| Compound | Space group | Method | Remark | ΔH_mix relative to Ga4PAs2Sb (I-4) and Al4PAs2Sb (I-4) [meV per atom] |
|---|---|---|---|---|
| AlGa3PAs2Sb | P1 | PBE0 | doubtful: it includes the strain energy of another functional's geometry | 2.082 |